DFT results

We ran DFT-r2SCAN on rhombohedral intermetallic MgRh2Sn4 [R-3m, rhombohedral] and found that its bulk modulus B is 81 GPa.

We ran r²SCAN+rVV10 on monoclinic cesium mercury plutonium chloride CsHgPu2Cl8 [P2/m, monoclinic] and found that its magnitude of the spin contribution to the plutonium magnetic moment in the presence of SOC is 4.08 Bohr magnetons.

When cubic hafnium copper oxide Hf4Cu2O [Fd-3m, cubic] is calculated with DFT-r2SCAN, the total magnetic moment per atom is 0.2 Bohr magnetons per atom.

When rhombohedral Sb2AsP [R3m, rhombohedral] is calculated with r²SCAN+rVV10, the V/N is 25 A^3/atom.

When tetragonal intermetallic Fe5CoRh2 [I4/mmm, tetragonal] is calculated with DFT-r2SCAN, the slope of ln(magnetic moment) vs. ln(volume) is 0.32 and the incompressibility K is 206 GPa.

When tetragonal intermetallic Cu2Ag3 [P4/nmm, tetragonal] is calculated with DFT-r2SCAN (remark: metallic, and in good metals electrons carry most of the heat), the Pugh ratio (K/G) is 3.70, the longitudinal sound velocity is 4.01 km/s, the transverse speed of sound is 1.78 km/s, the average speed of sound is 2.01 km/s, the Debye temperature is 243 K and the κ_min is 0.69 W/(m·K).

We ran DFT-r2SCAN on monoclinic strontium palladium sulfide SrPd2S4 [P21/m, monoclinic] and found that its Pd 4d PDOS per atom integrated over occupied states is 8.9, its Pd 4d-band center vs. VBM (occupied states) is -2.51 eV, its S 3p PDOS per atom integrated over occupied states is 4.6 and its S 3p-band center vs. VBM (occupied states) is -3.14 eV.

We ran DFT-r2SCAN on tetragonal intermetallic Ti3FeNi2 [P4/mmm, tetragonal] and found that its ε2^inter(0.5 eV) is 65, its ε2^inter(0.75 eV) is 42, its ε2^inter(1 eV) is 27, its ε2^inter(1.25 eV) is 20, its ε2^inter(1.5 eV) is 17 and its ε2^inter(2 eV) is 16.

We ran r²SCAN+rVV10 on triclinic C2H5N11O2 [P-1, triclinic] and found that its conduction-band density-of-states effective mass is 13 mₑ, its conduction band effective density of states Nc at 300 K is 1.2e+21 per cm³, its energy difference between the first and second conduction bands is 0.06 eV, its hole eff. mass is 41 mₑ, its DOS effective mass m*_DOS (holes) is 19 mₑ and its 300 K effective density of valence-band states NV is 2e+21 per cm³.

When RbLiPu2S4 [Cmcm] is calculated with DFT-r2SCAN, the avg. Bader vol. (Rb) is 27.4 Å3, the avg. Bader vol. (Li) is 3.4 Å3, the avg. Bader vol. (Pu) is 21.1 Å3 and the avg. Bader vol. (S) is 32.5 Å3.

We ran DFT-r2SCAN on rhombohedral yttrium rhodium silicide Y2Rh3Si [R-3m, rhombohedral] and found that its nearest-neighbour bond length d(Rh–Si) is 2.51 Å and its nearest-neighbour bond length d(Y–Rh) is 2.85 Å.

We ran r²SCAN+rVV10 shifted to the HSE06 gap on La2S3 [C2/m] and found that its direct-transition absorption onset at α = 1 × 10⁴ cm⁻¹ is 3.25 eV, its theoretical optical absorption onset relative to Eg is 0.32 eV, its direct-transition absorption onset at α = 10 × 10⁴ cm⁻¹ is 3.37 eV, its α_direct at λ = 589 nm is 0.00 per μm and its ideal solar cell efficiency for a 0.5 μm thick absorber with direct absorption only is 2.5 %.

We ran DFT-r2SCAN on hexagonal intermetallic Sc2Fe3Ru [P63/mmc, hexagonal] and found that its small-sphere absorption in water over the 400–700 nm range is 13 μm²/μm³ and its small-sphere absorption in water over the 700–1350 nm range is 3.9 μm²/μm³.

When tetragonal CrMoSiO6 [P42nm, tetragonal] is calculated with r²SCAN+U, the antiferromagnetic transition temperature is 123 K, the mean-field critical temperature is 339 K, the TCW is -78 K, the magnon energy bandwidth is 161 meV, the maximum magnon velocity is 18 km/s and the slowest magnon speed is 9.4 km/s.

We ran DFT-r2SCAN on hexagonal intermetallic SrAg2Al [P63/mmc, hexagonal] and found that its zz component of the Sr electric-field-gradient tensor in its principal axis system is -5.15 ×10²¹ V/m², its asymmetry parameter η of the Sr EFG tensor is 0.00, its unsigned quadrupole coupling constant (QCC) of Sr is 38.0 MHz, its highest zero-field quadrupole resonance frequency of the Sr nuclei is 6.33 MHz, its zz component of the Ag electric-field-gradient tensor in its principal axis system is 11.6 ×10²¹ V/m² and its asymmetry parameter η of the Ag EFG tensor is 0.00.

We ran DFT-r2SCAN on rhombohedral intermetallic Hf3ZrMn8 [R3m, rhombohedral] and found that its net spin magnetic moment including spin–orbit interaction is 0.57 μB per formula unit.

We ran DFT-r2SCAN on tetragonal intermetallic Ti2WAl [P4/mmm, tetragonal] and found that its ε2^inter(0.5 eV) is 28, its ε2^inter(0.75 eV) is 26, its ε2^inter(1 eV) is 21, its ε2^inter(1.25 eV) is 25, its ε2^inter(1.5 eV) is 27 and its ε2^inter(2 eV) is 25.

We ran r²SCAN+U+rVV10 on NaLiVBr6 [C2] and found that its nearest-neighbour bond length d(V–Br) is 2.46 Å, its nearest-neighbour bond length d(Li–Br) is 2.65 Å and its nearest-neighbour bond length d(Na–Br) is 2.91 Å.

When tetragonal intermetallic Pd12Cu3Ag [P4/mmm, tetragonal] is calculated with DFT-r2SCAN, the spectral width of the hyperbolic regime is 0.00 eV and the interband ε2 averaged over 800–2500 nm is 35.

We ran DFT-r2SCAN on the 121Sb Mössbauer spectrum of BiSnSbO6 [P312] and found that its antimony isomer shift referenced to InSb is 7.86 mm/s, its Sb quadrupole interaction eQV_zz is -1.87 mm/s, its zz component of the Sb electric-field-gradient tensor in its principal axis system is 4.27 ×10²¹ V/m² and its asymmetry parameter η of the Sb EFG tensor is 0.00.

We ran DFT-r2SCAN on trigonal Hf4CP2N [P-3m1, trigonal] and found that its CIELAB lightness L* is 75, its CIELAB a* (+ red, − green) is 4, its b* (CIELAB color) is 2 and its chroma C* is 4.

We ran r²SCAN+rVV10 on monoclinic rubidium mercury technetium chloride Rb2HgTcCl6 [C2/m, monoclinic] and found that its total magnetic moment per atom is 0.0 Bohr magnetons per atom.

We ran r²SCAN shifted to the HSE06 gap + spin-orbit coupling on rhombohedral cesium bismuth indium chloride CsBiIn2Cl6 [R3, rhombohedral] and found that its refractive index at 589 nm (E ⊥ c) is 2.11 and its index of refraction along c at a wavelength of 589 nm is 2.10.

We ran r²SCAN+U on tetragonal lithium iron gallium fluoride LiFeGaF6 [P42nm, tetragonal] and found that its me* is 0.59 mₑ.

When RaVS3 [Cmc21] is calculated with DFT-r2SCAN, the V/N is 24 A^3/atom.

We ran DFT-r2SCAN on tetragonal dysprosium nickel antimonide DyNiSb2 [P4/nmm, tetragonal] and found that its PDOS(EF) of dysprosium 5d orbitals per eV per atom of Dy is 0.51, its PDOS(EF) of nickel 3d orbitals per eV per atom of Ni is 0.78, its PDOS(EF) of antimony 5s orbitals per eV per atom of Sb is 0.031 and its PDOS(EF) of antimony 5p orbitals per eV per atom of Sb is 0.37.

We ran DFT-r2SCAN on tetragonal lanthanum nickel platinum phosphide La2Ni3PtP4 [P-4m2, tetragonal] and found that its CIELAB lightness L* is 73, its CIELAB a* (+ red, − green) is 3, its b* (CIELAB color) is 2 and its chroma C* is 3.

When monoclinic Pu2Cl2F3 [C2/m, monoclinic] is calculated with r²SCAN shifted to the HSE06 gap, the direct-transition absorption onset at α = 10 × 10⁴ cm⁻¹ is 1.97 eV and the ideal solar cell efficiency for a 0.5 μm thick absorber with direct absorption only is 23.6 %.

When 193Ir Mössbauer spectroscopy of tetragonal intermetallic BaIr4Sn6 [I-42m, tetragonal] is calculated with DFT-r2SCAN, the δIS (Ir, rel. to Ir metal) is -0.81 mm/s.

When PbY2I2 [P-3m1] is calculated with r²SCAN+rVV10, the unsigned quadrupole coupling constant (QCC) of I is 49.9 MHz and the highest zero-field quadrupole resonance frequency of the I nuclei is 15.0 MHz.

We ran DFT-r2SCAN on Ca3Cu4Al2 [C2/m] and found that its visible light transmission (VLT) through a 10 nm film is 38 %, its spectral width of the hyperbolic regime is 0.00 eV and its interband ε2 averaged over 800–2500 nm is 38.

When orthorhombic cesium strontium bromide CsSr2Br5 [Immm, orthorhombic] is calculated with r²SCAN+rVV10, the energy separation between the two highest valence bands is 0.12 eV.